{"formula": "bare Cu2O(111) surface", "case": "surface Cu atom (bonded to O, and to C, O and Mo of the adsorbate; 0.7 Å below the adsorbate-free surface's top heavy atom) beside intact adsorbed Mo(CO)6, coverage 0.81 × 10¹⁴ cm⁻²", "xc": "HSE06 ΔSCF on r2SCAN+rVV10 geometries", "remark": "its lab check passed, but had no case like this; another termination may be more stable; the surface is metastable, as it has a lower form; partly dissociated, with a bond stretched by over 18%; includes a rearrangement of the slab; its calibration, in a metal, may not carry over; a bond of the surface opens; less sure for a transition metal in a compound", "EB(Cu 2p3/2) (adsorbate-free surface E_vac = 0, calibrated to one experimental line) [eV]": 938.21}
{"formula": "clean Cu(111)", "case": "surface Cu atom (bonded to 9 Cu, and to Si of the adsorbate; level with the adsorbate-free surface's top heavy atom; Cu-Cu 2.49 to 2.59 Å, Cu-adsorbate Si 2.27 Å; one of 2 alike) beside intact adsorbed SiF2, coverage 1.14 × 10¹⁴ cm⁻²", "xc": "RPBE ΔSCF on r2SCAN+rVV10 geometries", "remark": "its lab check passed, but had no case like this", "Cu 2p3/2 core-level binding energy (CLBE, Fermi-level reference, aligned to one measured peak) [eV]": 933.19, "Cu 2p3/2 binding energy shift relative to the substrate peak [eV]": 0.38}